First-principles data

Q: What does r2SCAN on r2SCAN+rVV10 geometries give for one Xe atom in regular-density glassy SiO2 (structure created by bond switching) (deepest energy well in a single cell, centered 3.67 Å from the closest atom of the undisturbed matrix, with a closest contact of 3.69 Å between Xe and O) (remark: not checked against measurements; the glass is a bond-switching model)?
A: The E_sol (vs. free gas, < 0 if bound) is -0.12 eV.

Task: estimate the RPBE-D3//r2SCAN+rVV10 result for B2H6 adsorbed on aminated monoclinic HfO2(001), with 3.8 bridging NH2 and 3.8 bridging OH per nm² (coverage 0.95 per nm², intact) (remark: not checked against measurements; the surface is metastable, as it has a lower form).
Answer: adsorption energy (negative if bound) -0.39 eV